First-principles data

bare Cu(111) substrate, ordered monolayer of the carboxylic acid C7HF5O2 (R-COOH → RCOO* + ½ H2, R = pentafluorophenyl), surface density 3.64 molecules per nm², 2 in each cell
functional: rev-vdW-DF2
remark: this kind of calculation missed its lab check
height of the monolayer's topmost atom above that of the uncoated surface, excluding hydrogen atoms: 7.9 Å

bare W(110) substrate, ordered monolayer of the carboxylic acid C12H24O2 (R-COOH → RCOO* + ½ H2, R = undecyl), surface density 4.72 molecules per nm², 1 in each cell
functional: rev-vdW-DF2
remark: this kind of calculation missed its lab check
height of the monolayer's topmost atom above that of the uncoated surface, excluding hydrogen atoms: 14.9 Å

clean (111) facet of Cu2O, ordered monolayer of the thiol C11H22S (R-SH → RS* + H*, R = undec-10-enyl, H* on a surface anion), surface density 3.23 molecules per nm², 1 in each cell
functional: rev-vdW-DF2
remark: this kind of calculation missed its lab check; a non-stoichiometric surface may be more stable; includes a rearrangement of the surface
height of the monolayer's topmost atom above that of the uncoated surface, excluding hydrogen atoms: 9.9 Å

pristine (101) face of TiO2 in the anatase structure, ordered monolayer of the phosphonic acid C10H6F17O3P (R-PO(OH)2 → RPO3H* + H*, R = 1H,1H,2H,2H-perfluorodecyl, H* on a surface anion), surface density 2.58 molecules per nm², 1 in each cell
functional: rev-vdW-DF2
remark: this kind of calculation missed its lab check
height of the monolayer's topmost atom above that of the uncoated surface, excluding hydrogen atoms: 12.0 Å

bare monoclinic WO3(001), ordered monolayer of the phosphonic acid C11H25O4P (R-PO(OH)2 → RPO3H* + H*, R = 11-hydroxyundecyl, H* on a surface anion), 3.69 molecules per nm², 2 per cell
functional: rev-vdW-DF2
remark: this kind of calculation missed its lab check; protons moved, so the layer isn't quite the equation's product
height of the monolayer's topmost atom above that of the uncoated surface, excluding hydrogen atoms: 11.1 Å

bare (0001)-oriented α-Al2O3 substrate, ordered monolayer of the sulfonic acid C8H18O3S (R-SO3H → RSO3* + H*, R = octyl, H* on a surface anion), surface density 5.11 molecules per nm², 1 in each cell
functional: rev-vdW-DF2
remark: this kind of calculation missed its lab check
height of the monolayer's topmost atom above that of the uncoated surface, excluding hydrogen atoms: 11.7 Å

bare Mo(110), ordered monolayer of the thiol C2H6S (R-SH → RS* + ½ H2, R = ethyl), 4.09 molecules per nm², 2 per cell
functional: rev-vdW-DF2
remark: this kind of calculation missed its lab check
height of the monolayer's topmost atom above that of the uncoated surface, excluding hydrogen atoms: 3.9 Å

bare Ag(111) substrate, ordered monolayer of the phosphonic acid C8H19O3P (R-PO(OH)2 → RPO3H* + ½ H2, R = octyl), surface density 4.63 molecules per nm², 1 in each cell
functional: rev-vdW-DF2
remark: this kind of calculation missed its lab check
height of the monolayer's topmost atom above that of the uncoated surface, excluding hydrogen atoms: 11.3 Å